Be₂Br₃I (space group Cm) | HSE06+D3 | average nearest-neighbor distance at the 2-coordinate Br site: 2.183 Å
Sn₈NiCu (space group C222) | r²SCAN (remark: doubtful) | D(E) averaged from about 0.2 eV below to about 0.2 eV above E_F: 0.369 states/eV per atom
Ni₂Ti₃Si₃Ge (space group Cm) | r2SCAN-L | D(E) averaged from about 0.2 eV below to about 0.2 eV above E_F: 0.481 states/eV per atom
SbAlB₂P₄ (space group P3m1) | r2SCAN+D3(BJ) | D(E) averaged from about 0.2 eV below to about 0.2 eV above E_F: 0.212 states/eV per atom
MgCdSe2 (space group P4/mmm) | HSE06 | theoretical smallest direct gap: 1.431 eV | Hill-averaged shear modulus G_H: 37.89 GPa | modulus of elasticity (Hill average): 95.88 GPa | stiffness matrix element C11: 118.7 GPa | stiffness matrix element C12: 43.62 GPa | stiffness matrix element C13: 41.83 GPa
WHfSe₄ (space group P-3m1) | rVV10 (remark: without LO-TO splitting) | highest-frequency Γ mode without LO–TO splitting: 236 cm-1
RhTi4Al5 (space group P4/mmm) | LDA | D(E) averaged from about 0.2 eV below to about 0.2 eV above E_F: 0.822 states/eV per atom
MgCo2Pb (space group P4/mmm) | LDA | stiffness matrix element C13: 113.5 GPa | stiffness matrix element C33: 183.0 GPa | stiffness matrix element C44: 82.19 GPa | polycrystalline Poisson's ratio ν (Hill average): 0.291 | longitudinal wave velocity of the polycrystalline aggregate: 4.696 km/s | transverse sound velocity v_t of the polycrystalline aggregate: 2.550 km/s
InVNbC (space group P-3m1) | HSE06 | wavenumber of the lowest-lying optical phonon at the Brillouin zone centre (negative if imaginary): 69.26 cm-1
InCaNO (space group Pca2₁), same cell size and shape as CaGaNO | HSE06 | theoretical band gap: 2.59 eV
ZrNiAs (space group Cmcm) | SCAN+rVV10 | average volume per atom: 16.6 Å³ per atom
CdAt₂ (space group I-42d) | r²SCAN | average volume per atom: 46.4 Å³ per atom
CuAu₂Sb₄ (space group R-3m) | r²SCAN | theoretical band gap: 0.00 eV
Cu₄AgCo₃ (space group Cm) | EAM (force field) | average volume per atom: 12.4 Å³ per atom
Sn₃PtS₆Se₂ (space group C2) | PBEsol (remark: doubtful) | electron effective mass m*: 0.44 mₑ
CoVBaP₂ (space group I-4m2) | r²SCAN | D(E) averaged from about 0.2 eV below to about 0.2 eV above E_F: 0.576 states/eV per atom | spin polarization P close to the Fermi level: -36.97 % | maximum spin magnetic moment on a single atom: 1.247 Bohr magnetons
Cu₄WTi₅ (space group P4/mmm) | MACE-MPA-0 (machine-learned potential) | bulk modulus B_0: 122 GPa
Ga₂Al₂BaO₇ (space group P6₃/m), under 1.5 GPa | HSE06 | theoretical band gap: 5.86 eV
Ti₂ZrHfAs₂ (space group Cmmm) | AM05 (remark: doubtful: it includes the strain energy of another functional's geometry) | energy relative to the ordered I4mm structure: -0.505 meV per atom
C₁₀H₆Cl₂AuI₄N₂ (space group P-1), (001) biaxial strain, ε = -3% | r2SCAN+D3(BJ) | longest H bond length in the first coordination shell: 1.081 Å | lattice strain perpendicular to the (001) planes: 4.855 %
NaScSe2 (space group P3m1) | LDA (remark: doubtful: it includes the strain energy of another functional's geometry) | E_f: -1.52 eV per atom
SrCsCO₃F (space group P-6m2), (11-20) biaxial strain, ε = -1% | PBEsol | theoretical band gap: 4.43 eV
BiSbSeTe₂ (space group C2) | r2SCAN+D3(BJ) | E_f: -0.15 eV per atom
PtCsFrH₂ (space group I4mm) | PBEsol | average volume per atom: 25.4 Å³ per atom